1. a-InGaO (In:Ga = 1:5), In atom (bonded to 6 O at 2.12 to 2.40 Å), quenched, defect-free, sample ID 7: HSE06 on r2SCAN geometries (remark: such values missed their lab check, which had only other elements; a learned potential made the glass) ¹¹⁵In C_Q 134 MHz
2. amorphous InGaZnO_x (In/Ga/Zn molar ratio 3/1/1), In atom (bonded to 4 O; to 5 O without the defect; 2.32 Å from the defect) at an O vacancy (charge 0; the missing O was bonded to 4 In; nearest metals In at 1.8 Å, In at 1.9 Å, In at 2.3 Å, In at 2.8 Å and Zn at 3.8 Å): HSE06 on r2SCAN geometries (remark: such values missed their lab check, which had only other elements; a learned potential made the glass; the structure isn't a minimum in HSE06; includes a lasting rearrangement of the glass) ¹¹⁵In C_Q -323 MHz
3. a-InZnO (In:Zn = 5:1), In atom (bonded to 5 O; to 6 O without the defect; 2.36 Å from the defect) at an O vacancy (charge +2; the missing O was bonded to 4 In; nearest metals In at 2.4 Å, In at 2.4 Å, In at 2.5 Å, In at 2.6 Å and Zn at 3.7 Å): r2SCAN (remark: such values missed their lab check, which had only other elements; a learned potential made the glass) ¹¹⁵In C_Q 280 MHz, electric-field-gradient (EFG) asymmetry η 0.03
4. amorphous In-Ga-Zn oxide (In:Ga:Zn = 2:3:1), In atom (bonded to 4 O; 3.57 Å from the defect) at interstitial H (charge +1; as a hydroxyl; nearest metals Ga at 2.4 Å, Ga at 2.5 Å, Ga at 3.2 Å, Ga at 3.2 Å and In at 3.5 Å): LAK on r2SCAN geometries (remark: such values missed their lab check, which had only other elements; a learned potential made the glass; includes a lasting rearrangement of the glass; the sign means little, as η is near 1) ¹¹⁵In C_Q 199 MHz
5. amorphous In-Ga-Zn oxide (In:Ga:Zn = 5:1:6), In atom (bonded to 5 O; 3.45 Å from the defect) at interstitial H (charge -1; as a hydroxyl; nearest metals Zn at 2.5 Å, Zn at 2.6 Å, Ga at 2.7 Å, In at 2.7 Å and In at 2.8 Å): LAK on r2SCAN geometries (remark: such values missed their lab check, which had only other elements; a learned potential made the glass; it may ionize in a larger cell; metals trap two of the electrons, and in HSE06 such forms are almost never as stable as charge +1; includes a lasting rearrangement of the glass) ¹¹⁵In C_Q 113 MHz
6. amorphous InGaZnO4 (cooled at 3 K/ps), In atom (bonded to 6 O; 3.51 Å from the defect) at an O vacancy with one H 3.4 Å away (charge -1; as H on metal; the missing O was bonded to 2 Ga and 2 Zn; the metals nearest to the vacant site are Zn at 1.3 Å, Zn at 1.6 Å, Ga at 2.3 Å, In at 2.8 Å and Ga at 3.2 Å): LAK on r2SCAN geometries (remark: such values missed their lab check, which had only other elements; a learned potential made the glass; it may ionize in a larger cell; metals trap two of the electrons, and in HSE06 such forms are almost never as stable as charge +1) ¹¹⁵In C_Q -223 MHz
7. a-InGaO (In:Ga = 1:1), In atom (bonded to 6 O; 3.65 Å from the defect) at an O vacancy with one H 2.1 Å away (charge -1; as H on metal; the missing O was bonded to 2 In and 1 Ga; the metals nearest to the vacant site are Ga at 1.6 Å, In at 2.0 Å, In at 2.2 Å, In at 3.7 Å and Ga at 3.7 Å): LAK on r2SCAN geometries (remark: such values missed their lab check, which had only other elements; a learned potential made the glass; it may ionize in a larger cell; metals trap two of the electrons, and in HSE06 such forms are almost never as stable as charge +1) ¹¹⁵In C_Q 193 MHz
8. a-InGaO (In:Ga = 1:2), In atom (bonded to 5 O and 1 H; to 6 O without the defect; 1.94 Å from the defect) at an O vacancy holding one H (charge +1; as H on metal; the missing O was bonded to 1 In and 2 Ga; nearest metals Ga at 1.7 Å, In at 2.0 Å, Ga at 2.6 Å, Ga at 3.3 Å and In at 3.4 Å): HSE06 on r2SCAN geometries (remark: such values missed their lab check, which had only other elements; a learned potential made the glass) ¹¹⁵In C_Q -323 MHz
9. a-InGaO (In:Ga = 2:1), In atom (with a share of the trapped electrons; neighbours O at 2.16, 2.17, 2.20 and 2.64 Å; nearest metal In at 2.83 Å; 4.54 Å from the defect) at interstitial H (charge -1; as a hydroxyl; nearest metals Ga at 2.5 Å, In at 2.6 Å, In at 2.7 Å, Ga at 2.8 Å and In at 3.5 Å): r2SCAN (remark: such values missed their lab check, which had only other elements; a learned potential made the glass; it may ionize in a larger cell; metals trap two of the electrons, and in HSE06 such forms are almost never as stable as charge +1) ¹¹⁵In C_Q -377 MHz, electric-field-gradient (EFG) asymmetry η 0.18
10. amorphous InGaZnO_x (In/Ga/Zn molar ratio 2/1/3), In atom (bonded to 7 O; to 6 O without the defect; 3.88 Å from the defect) at an O vacancy (charge +2; the missing O was bonded to 3 In and 1 Zn; nearest metals In at 2.1 Å, In at 2.4 Å, In at 2.7 Å, Zn at 2.8 Å and Zn at 3.4 Å): HSE06 on r2SCAN geometries (remark: such values missed their lab check, which had only other elements; a learned potential made the glass; includes a lasting rearrangement of the glass) ¹¹⁵In C_Q -190 MHz
11. amorphous form of In₂O₃, In atom (bonded to 6 O at 2.05 to 2.39 Å), quenched, defect-free, sample ID 6: r2SCAN (remark: such values missed their lab check, which had only other elements; a learned potential made the glass) ¹¹⁵In C_Q -266 MHz, electric-field-gradient (EFG) asymmetry η 0.64
12. a-InZnO (In:Zn = 1:5), In atom (bonded to 6 O; 3.91 Å from the defect) at an O vacancy (charge +2; the missing O was bonded to 4 Zn; nearest metals Zn at 1.9 Å, Zn at 2.0 Å, Zn at 2.1 Å, Zn at 2.9 Å and Zn at 3.3 Å): LAK on r2SCAN geometries (remark: such values missed their lab check, which had only other elements; a learned potential made the glass; the sign means little, as η is near 1) ¹¹⁵In C_Q 100 MHz
13. amorphous InGaZnO_x (In/Ga/Zn molar ratio 2/1/2), In atom (bonded to 6 O; 3.78 Å from the defect) at an O vacancy holding one H (charge -1; as H on metal; the missing O was bonded to 3 In and 1 Ga; nearest metals Ga at 1.8 Å, In at 2.2 Å, In at 2.4 Å, In at 2.5 Å and Ga at 3.4 Å): LAK on r2SCAN geometries (remark: such values missed their lab check, which had only other elements; a learned potential made the glass; it may ionize in a larger cell; metals trap two of the electrons, and in HSE06 such forms are almost never as stable as charge +1) ¹¹⁵In C_Q -262 MHz
14. amorphous InGaZnO_x (In/Ga/Zn molar ratio 10/1/1), In atom (bonded to 5 O; to 6 O without the defect; 2.28 Å from the defect) at an O vacancy (charge +2; the missing O was bonded to 2 In and 1 Zn; nearest metals Zn at 2.2 Å, In at 2.3 Å, In at 2.9 Å, Ga at 3.0 Å and In at 3.6 Å): LAK on r2SCAN geometries (remark: such values missed their lab check, which had only other elements; a learned potential made the glass) ¹¹⁵In C_Q -217 MHz
15. amorphous InGaZnO_x (In/Ga/Zn molar ratio 1/3/2), In atom (bonded to 5 O; to 6 O without the defect; 2.15 Å from the defect) at an O vacancy (charge +2; the missing O was bonded to 1 In, 2 Ga and 1 Zn; nearest metals In at 2.1 Å, Zn at 2.3 Å, Ga at 2.4 Å, Ga at 2.4 Å and In at 2.8 Å): r2SCAN (remark: such values missed their lab check, which had only other elements; a learned potential made the glass) ¹¹⁵In C_Q 229 MHz, electric-field-gradient (EFG) asymmetry η 0.38
16. amorphous InGaZnO_x (In/Ga/Zn molar ratio 1/4/1), In atom (bonded to 5 O; 3.80 Å from the defect) at interstitial H (charge -1; as H on metal; nearest metals Ga at 1.6 Å, Ga at 2.1 Å, In at 3.1 Å, Ga at 3.3 Å and Ga at 3.4 Å): r2SCAN (remark: such values missed their lab check, which had only other elements; a learned potential made the glass; usually not the lowest form at this charge; includes a lasting rearrangement of the glass) ¹¹⁵In C_Q -306 MHz, electric-field-gradient (EFG) asymmetry η 0.48